With DFT (PBE), we obtain for monoclinic Y2GeO5 (yttrium oxyorthogermanate) (space group #15) (biaxially strained by -1.6% in the (001) plane) a longest distance from Ge to its first shell of neighbours of 1.772 Å and a strain normal to the (001) plane of 2.441 %. With DFT (PBE), we obtain for tetragonal SnAl2HfO6 (space group #123) (remark: doubtful) a hole mass (harmonic mean over directions) of 0.393 m_e. With SevenNet-l3i5 (machine-learned potential), we obtain for monoclinic CuBO2 (space group #14) (remark: doubtful: it relaxed to a cell whose proportions differ from the given one's by over 8%) an energy of formation of -1.55 eV/atom. Calculations on a nanosheet of BP (boron phosphide) with GLLB-SC yield a calculated smallest direct gap of 1.566 eV. Calculations on In3NSb2 (space group P3m1) with PET-MAD-S 1.6 (machine-learned potential) yield a volume of 27.8 Å³/atom. Calculations on trigonal Hf3WFe8 (space group #156) with DFT (PBE) yield a net moment of 0.96 μB/atom. With r2SCAN+D3(BJ), we obtain for TlAlNP (space group R3m) (at 3 GPa) (remark: doubtful) a mean Fermi velocity of 8.877 10⁵ m/s. With DFT (PBEsol), we obtain for tetragonal ordered Sn0.5Ge0.5S2 (space group #82) (uniaxial strain ε = +2.4% along [100]) a volume of 25.8 Å³/atom. Calculations on orthorhombic Fe14CoNi (space group #65) (biaxially strained by -0.5% in the (001) plane) with MACE-MPA-0 (machine-learned potential) yield a volume of 11.8 Å³/atom. With r2SCAN meta-GGA, we obtain for tetragonal BaPbRu2O6 (space group #121) a density of states within about 0.2 eV of the Fermi level of 0.261 states/eV per atom, a spin polarisation near the Fermi level of -79.22 % and a largest spin moment on one atom of 1.380 μB. With DFT (PBEsol), we obtain for tetragonal FeGa2Te4 (space group #111) (biaxially strained by +1% in the (001) plane) (remark: not the ground state) a net moment of 0.55 μB/atom. With MS2, we obtain for NiAs-type iron selenide a net moment of 1.16 μB/atom. Calculations on Nb3SnS8 (space group R3m) with DFT-LDA yield a volume of 19.1 Å³/atom. With PBE+U, we obtain for Gd2LaCo2 (space group R-3) a lattice constant a of 8.733 Å and a lattice constant c of 15.89 Å. With WC, we obtain for a nanosheet of ordered MnSe0.75Te0.25 (uniaxial Δa/a_0 = +1.5%, with a the shortest lattice vector) a net moment of 0.69 μB/atom. With DFT-LDA, we obtain for orthorhombic GeF2 (germanium difluoride) (space group #19) (remark: doubtful: it includes the strain energy of another functional's geometry) an energy of formation of -2.22 eV/atom. When it is measured, the formation enthalpy is -157.3 kcal/mol (single crystal, 298 K, fluorine bomb calorimetry).